Simulation summary

formula	case	theory	remark	electronic energy of TS2 (Si-Ge bond cleavage) relative to the separated reactants [kJ mol⁻¹]
reaction of the NH2O⁻ anion with Si(GeH3)3–GeH3 (model compound for SiGe) that cleaves the Si–Ge linkage in water	3 further explicit waters, etchant at 1 mol/L, associative path	ωB97M-V/SMD//B3LYP-D4	this method missed its lab check; no saddle was found, so a constrained structure stands in for it	-17.9